Calculations on C<sub>3</sub>H<sub>9</sub>Br<sub>2</sub>IS in C2/c (at p = 2 GPa) with DFT-HSE06 yield a calculated smallest direct gap of 3.508 eV.
With DFT-PBEsol, we obtain for Mg2ZnCdO4 in C2/m (on the lattice of Mg2ZnGeO4) a calculated smallest direct gap of 2.186 eV.
With DFT-HSE06, we obtain for SbInF<sub>6</sub> in R-3 ((0001)-plane biaxial strain: -0.75%) (remark: doubtful: it relaxed to a cell whose proportions differ from the given one's by over 8%) a calculated smallest direct gap of 4.803 eV, an orientationally averaged effective hole mass (harmonic average) of 1.126 m_e, a strain-induced change in total energy of 0.793 meV/atom and an average in-plane stress (tensile positive) of -0.242 GPa.
With MS-PBEl, we obtain for MgCd3Se4 in C2/m (+3% uniaxial strain along [100]) (remark: doubtful: the gap is so narrow that the bands may be crossed or inverted) a calculated smallest direct gap of 0.245 eV.